Q: What does DFT (r2SCAN) give for the (101) surface plane of Zn₂Pd₃Ti (space group P4/mmm) (11.0 Å thick)?
A: The work function is 4.23 eV.

Task: estimate the DFT (PBEsol) result for the (100) surface plane of BiSn₃In (space group P2₁/m) (7.7 Å thick).
Answer: work function 3.81 eV

Task: estimate the hybrid DFT (HSE06) result for the (010) surface plane of Sn₃InPt₂Sr₂ (space group Cm) (4.4 Å thick).
Answer: work function 3.83 eV

Task: estimate the hybrid DFT (HSE06) result for the (11-20) surface plane of Mo₄C₃ (space group R3m) (7.5 Å thick).
Answer: work function 4.24 eV

Task: estimate the DFT (LDA) result for the (11-20) surface plane of TiAlSiN (space group P6₃mc) (7.1 Å thick) (remark: doubtful: a label or description may not fit the structure that was computed).
Answer: work function 3.59 eV

Q: What does hybrid DFT (HSE06) give for the (001) surface plane of PtRh₄ (space group I4/m) (7.6 Å thick)?
A: The work function is 5.39 eV.

Task: estimate the DFT (PBEsol) result for a film, in (010) orientation, of Au₂La₃As₄ (about 8 Å thick, orientation given in the ordered crystal's axes, with bismuth in place of the outermost arsenic).
Answer: work function 4.14 eV

Task: estimate the BEEF-vdW result for the (10-11) surface plane of CoRh₄ (space group R-3m) (9.2 Å thick).
Answer: work function 4.99 eV

Q: What does DFT (PBEsol) give for the (11-20) surface plane of Nb₂CN (space group P-6m2) (6.0 Å thick)?
A: The work function is 3.99 eV.

Task: estimate the DFT (PBEsol) result for the (110) surface plane of Cu₅Ag (space group P4/mmm) (7.5 Å thick).
Answer: work function 4.66 eV

Q: What does DFT (r2SCAN) give for the (110) surface of TiMo8 (space group I4/mmm) (13.3 Å film)?
A: The work function is 4.55 eV.

Task: estimate the DFT (PBEsol) result for the (100) surface plane of InAgKCl₆ (space group C2) (3.5 Å thick).
Answer: work function 6.10 eV

Q: What does DFT (r2SCAN) give for the (10-10) surface plane of Ir₂LaMgGe₂ (space group P-3m1) (11.2 Å thick)?
A: The work function is 4.49 eV.

Task: estimate the hybrid DFT (HSE06) result for the (110) surface plane of WLuBa₂O₆ (space group Fm-3m) (11.7 Å thick).
Answer: work function 3.37 eV

Task: estimate the r²SCAN+D3(BJ)-ATM result for the (100) surface plane of CrB-type niobium monoboride (space group Cmcm) (6.6 Å thick).
Answer: work function 4.09 eV
In the lab, NbB (Cmcm) shows a work function of 3.61 eV (298 K).

Task: estimate the HSEsol+SOC result for the (10-10) surface plane of Au₂Nb (space group P6/mmm) (12.0 Å thick).
Answer: work function 5.48 eV